At the DFT-PBEsol level, Ga$_{2}$Al$_{2}$AsSb$_{3}$ [R3m] shows a Debye temperature Θ$_{D}$ from the average sound velocity of 284.0 K.
At the DFT (LDA) level, RuCoNiSi$_{6}$ [P3m1] (uniaxial [0001] strain of -2.25%) shows an electronic density of states near the Fermi level (within about 0.2 eV) of 0.371 states/eV per atom.
At the MACE-MPA-0 (machine-learned potential) level, CdTi$_{4}$P$_{4}$S [I4/mmm] shows an elastic stiffness constant C$_{44}$ of 8.36 GPa.
At the DFT (LDA) level, Sb2STe2 [R3m] shows a cell volume per atom of 28.0 Å^3/atom.
According to DFT (r2SCAN), BaSrTiPbO$_{6}$ [Pmm2] has a cell volume per atom of 14.1 Å^3/atom.
At the DFT-PBEsol level, Li2Co3VO8 [R-3m] shows a cell volume per atom of 9.0 Å^3/atom.
At the optB88-vdW level, ordered W$_{0.5}$Mo$_{0.5}$S$_{2}$ [P$\bar{6}$m2] (biaxially strained by -1.5% in the (0001) plane) shows an electron effective mass of 0.51 m0.
At the DFT-PBEsol level, ordered Ge$_{0.75}$Sn$_{0.25}$ [P3m1] shows an E$_{f}$ of 0.05 eV atom⁻¹.
According to DFT-PBE, Y$_{2}$Sc$_{3}$Al$_{2}$N$_{7}$ [Imm2] has an orientationally averaged effective hole mass (harmonic average) of 0.387 m0.
According to PBE+D3(BJ), TeF4 [P212121] (+1.5% shear strain between [001] and [010]) has an electron effective mass of 1.24 m0.
According to SevenNet-l3i5 (machine-learned potential), Hf$_{2}$TiNbO$_{8}$ [P2/m] has a lowest ω$_{opt}$(Γ) (< 0 if imaginary) of 20.98 1/cm.
At the GLLB-SC level, alpha-GeS (remark: doubtful: the k-points may have missed a band edge, or a crossing of bands) shows a calculated energy gap of 1.89 eV. As measured, it has a band gap of 1.8 eV (300 K).
According to DFT-PBEsol, ordered PbS$_{0.5}$Te$_{0.5}$ [Pmm2] (biaxially strained by -3% in the (100) plane) has a cell volume per atom of 29.5 Å^3/atom.
According to DFT-PBEsol, Li$_{3}$Cu$_{5}$O$_{4}$ [C2] has a cell volume per atom of 12.3 Å^3/atom.
According to DFT-PBEsol, GeSi$_{2}$O$_{6}$ [C222] (biaxially strained by +1.2% in the (100) plane) (remark: doubtful) has an orientationally averaged effective hole mass (harmonic average) of 2.761 m0.
At the DFT-PBEsol level, Mg$_{7}$PbSe$_{6}$Te$_{2}$ [Amm2] (uniaxial [001] strain of +2.4%) shows a maximum distance from Se to its first-shell neighbors of 2.608 angstrom and a mean ε$_{trans}$ of -1.016 %.